DFT results

Calculations on cubic Ru3NiSi8 [Pm-3m, #221] with DFT (LDA) yield a mass density of 5.741 g/cc, an average nearest-neighbor distance of 2.328 Å, a lattice parameter a of 5.536 Å and an average Ru-site bond length (8 nearest neighbors) of 2.434 Å.

With DFT-r2SCAN, we obtain for Hf5NbN6 [P-3m1] a mass density of 13.02 g/cc, an average nearest-neighbor distance of 2.237 Å, a lattice parameter a of 3.178 Å, a lattice constant c of 15.59 Å and an average Hf-site bond length (6 nearest neighbors) of 2.245 Å.

Calculations on hexagonal SiGe [P63/mmc, #194] with DFT-PBEsol yield a mass density of 4.755 g/cc, an average nearest-neighbor distance of 2.601 Å, a lattice parameter a of 3.723 Å, a lattice constant c of 5.862 Å and a minimum nearest-neighbour distance for Si of 2.601 Å.

Calculations on trigonal PtHfS2Se2 [P3m1, #156] with rev-vdW-DF2 yield a mass density of 7.565 g/cc, an average nearest-neighbor distance of 2.521 Å, a lattice parameter a of 3.659 Å, a lattice constant c of 11.28 Å and an average Hf-site bond length (6 nearest neighbors) of 2.607 Å.

With DFT-PBEsol, we obtain for cubic Ge3P4 [I-43d, #220] a mass density of 4.111 g/cc, an average nearest-neighbor distance of 2.359 Å, a lattice parameter a of 8.205 Å and an average P-site bond length (3 nearest neighbors) of 2.359 Å.

With DFT-PBE, we obtain for B2 LaMg [Pm-3m, #221] ((001)-plane biaxial strain: -3%) a mass density of 4.464 g/cc, an average nearest-neighbor distance of 3.407 Å, a shortest Mg–X distance (X in the first shell) of 3.407 Å, a longest Mg bond length in the first coordination shell of 3.407 Å and a (001) out-of-plane strain of 3.807 %.

Calculations on monoclinic SnZnO2 [P21/m, #11] with rev-vdW-DF2 yield a mass density of 5.824 g/cc, an average nearest-neighbor distance of 2.046 Å, a lattice parameter a of 4.857 Å, a b of 3.488 Å, a lattice constant c of 7.410 Å and a lattice angle β of the conventional cell of 101.0 °.

Calculations on NbWC [P3m1] with DFT-PBEsol yield a mass density of 12.29 g/cc, an average nearest-neighbor distance of 2.132 Å, a lattice parameter a of 3.078 Å, a lattice constant c of 4.755 Å and an average Nb-site bond length (3 nearest neighbors) of 2.169 Å.

Calculations on 2H-GaCuO2 [P63/mmc, #194] with DFT-PBEsol yield a mass density of 6.304 g/cc, an average nearest-neighbor distance of 1.879 Å, a lattice parameter a of 2.967 Å, a lattice constant c of 11.42 Å and an average Ga-site bond length (6 nearest neighbors) of 1.990 Å. In the lab, GaCuO2 (R-3m) shows a density of 6.034 g/cm³ (X-ray).

Calculations on cubic WCuBa2O6 [Fm-3m, #225] with DFT-PBEsol yield a mass density of 7.769 g/cc, an average nearest-neighbor distance of 2.136 Å, a lattice parameter a of 8.085 Å and an average Cu-site bond length (6 nearest neighbors) of 2.110 Å.

Calculations on orthorhombic TaLa3O7 [C2221, #20] with DFT-PBEsol yield a mass density of 7.200 g/cc, an average nearest-neighbor distance of 2.152 Å, a lattice parameter a of 7.662 Å, a b of 10.98 Å, a lattice constant c of 7.780 Å and a mean first-shell distance at the La site of 2.472 Å.

With DFT-PBEsol, we obtain for Sn2O [I41/amd] a mass density of 7.321 g/cc, an average nearest-neighbor distance of 2.387 Å, a lattice parameter a of 5.091 Å, a lattice constant c of 8.870 Å and an average O-site bond length (6 nearest neighbors) of 2.496 Å.

Calculations on orthorhombic Ru3Pt2CoFe2 [Pmm2, #25] with DFT-PBEsol yield a mass density of 13.90 g/cc, an average nearest-neighbor distance of 2.582 Å, a lattice parameter a of 3.712 Å, a b of 3.747 Å, a lattice constant c of 7.420 Å and an average Ru-site bond length (12 nearest neighbors) of 2.626 Å.

With DFT-PBE, we obtain for K2Cd2PSb [P3m1] a mass density of 3.486 g/cc, an average nearest-neighbor distance of 2.940 Å, a lattice parameter a of 4.685 Å, a lattice constant c of 11.42 Å and an average Cd-site bond length (3 nearest neighbors) of 2.726 Å.

With DFT-PBE, we obtain for bcc In a mass density of 6.975 g/cc, an average nearest-neighbor distance of 3.287 Å, a lattice parameter a of 3.795 Å and an average In-site bond length (8 nearest neighbors) of 3.287 Å. In experiments on In (face-centred tetragonal, I4/mmm), the density is 7.31 g/cm³ (293 K).

With DFT-PBEsol, we obtain for orthorhombic AlNiCu [Pmmm, #47] a mass density of 5.923 g/cc, an average nearest-neighbor distance of 2.385 Å, a lattice parameter a of 2.643 Å, a b of 3.952 Å, a lattice constant c of 4.007 Å and an average Ni-site bond length (10 nearest neighbors) of 2.439 Å.

Calculations on cubic Co [Fd-3m, #227] with DFT (LDA) (remark: doubtful) yield a mass density of 9.333 g/cc. In the lab, Co (hcp, P63/mmc) shows a density of 8.8 g/cm³ (298 K).

Calculations on trigonal Sn2SSe3 [P-3m1, #164] with r2SCAN+D3(BJ) yield a mass density of 5.712 g/cc, an average nearest-neighbor distance of 2.721 Å, a lattice parameter a of 3.725 Å, a lattice constant c of 24.50 Å and an average Sn-site bond length (6 nearest neighbors) of 2.730 Å.

Calculations on In5Al2N5Sb2 [R3m] with DFT-r2SCAN yield a mass density of 5.986 g/cc, an average nearest-neighbor distance of 2.138 Å, a lattice parameter a of 3.480 Å, a lattice constant c of 74.70 Å and an average N-site bond length (4 nearest neighbors) of 2.120 Å.

Calculations on MgAu4Sn [F-43m] with DFT-PBE yield a mass density of 12.49 g/cc, an average nearest-neighbor distance of 2.953 Å, a lattice parameter a of 7.910 Å and an average Au-site bond length (6 nearest neighbors) of 2.797 Å.

With DFT-r2SCAN, we obtain for monoclinic BaSiF6 [P2/m, #10] a mass density of 4.225 g/cc, an average nearest-neighbor distance of 1.985 Å, a lattice parameter a of 4.622 Å, a b of 3.454 Å, a lattice constant c of 7.001 Å and a lattice angle β of the conventional cell of 100.8 °. As measured, BaSiF6 (R-3m) has a density of 4.29 g/cm³ (294 K).

With DFT-PBE, we obtain for hexagonal ZrTiN2 [P-6m2, #187] a mass density of 6.380 g/cc, an average nearest-neighbor distance of 2.198 Å, a lattice parameter a of 3.076 Å, a lattice constant c of 5.308 Å and an average Ti-site bond length (6 nearest neighbors) of 2.178 Å.

With DFT-PBEsol, we obtain for Pb2HfSnO6 [P4/mmm] a mass density of 9.792 g/cc, an average nearest-neighbor distance of 2.207 Å, a lattice parameter a of 4.103 Å, a lattice constant c of 8.133 Å and an average Pb-site bond length (12 nearest neighbors) of 2.893 Å.

With DFT-PBE, we obtain for cubic Ga3BAs4 [P-43m, #215] a mass density of 5.099 g/cc, an average nearest-neighbor distance of 2.288 Å, a lattice parameter a of 5.531 Å and an average B-site bond length (4 nearest neighbors) of 2.175 Å.

With DFT-PBE, we obtain for rhombohedral Pb2SeTe [R-3m, #166] a mass density of 7.898 g/cc, an average nearest-neighbor distance of 3.163 Å, a lattice parameter a of 4.519 Å, a lattice constant c of 22.15 Å and an average Pb-site bond length (6 nearest neighbors) of 3.197 Å.

With PBE+D3(BJ), we obtain for SF4 [P212121] a mass density of 2.279 g/cc, an average nearest-neighbor distance of 1.632 Å, a lattice parameter a of 4.917 Å, a b of 5.454 Å, a lattice constant c of 11.74 Å and an average S-site bond length (5 nearest neighbors) of 1.885 Å.

With PBE+D3(BJ), we obtain for TiSnSe4 [P3m1] a mass density of 5.689 g/cc, an average nearest-neighbor distance of 2.636 Å, a lattice parameter a of 3.680 Å, a lattice constant c of 12.01 Å and an average Se-site bond length (3 nearest neighbors) of 2.637 Å.

Calculations on WRu3N4 [P-3m1] with DFT (LDA) yield a mass density of 11.73 g/cc, an average nearest-neighbor distance of 2.083 Å, a lattice parameter a of 2.865 Å, a lattice constant c of 10.81 Å and an average Ru-site bond length (6 nearest neighbors) of 2.149 Å.

With DFT-PBEsol, we obtain for hexagonal WC a mass density of 15.76 g/cc, an average nearest-neighbor distance of 2.193 Å, a lattice parameter a of 2.901 Å, a lattice constant c of 2.831 Å and an average C-site bond length (6 nearest neighbors) of 2.193 Å. As measured, it has a density of 15.7 g/cm³ (pore-free) and a = 2.906, c = 2.838 Å (hexagonal, X-ray diffraction).

With DFT-PBEsol, we obtain for cubic Cs2SeBr6 [Fm-3m, #225] ((001)-plane biaxial strain: -0.5%) a mass density of 4.524 g/cc, an average nearest-neighbor distance of 2.839 Å, a shortest Br–X distance (X in the first shell) of 2.576 Å, a longest Br bond length in the first coordination shell of 2.577 Å and a (001) out-of-plane strain of 0.444 %.

With DFT-PBE, we obtain for cubic Ga4ZnMgO8 [F-43m, #216] ((110)-plane biaxial strain: -1.2%) a mass density of 5.529 g/cc, an average nearest-neighbor distance of 1.990 Å, a shortest Mg–X distance (X in the first shell) of 1.974 Å, a longest Mg bond length in the first coordination shell of 1.986 Å and a (110) out-of-plane strain of 0.913 %.

With DFT-r2SCAN, we obtain for Cs2PtH3F3 [Fmm2] a mass density of 4.942 g/cc, an average nearest-neighbor distance of 2.070 Å, a lattice parameter a of 8.463 Å, a b of 9.287 Å, a lattice constant c of 8.907 Å and a mean first-shell distance at the H site of 1.615 Å.